Computed values

r²SCAN predicts that Cl substituting for Si at the Σ3 (112)[1-10] symmetric tilt grain boundary in fluorite CoSi2 (number of solute atoms per unit GB area = 2.89 nm⁻²) (remark: the solute changed the boundary's structure) has a shortest Cl-Co distance of 2.18 Å, a shortest Cl-Si distance of 2.77 Å, a Bader charge of the Cl solute of -0.56 e and an expansion normal to the boundary, relative to the clean one of 0.06 Å.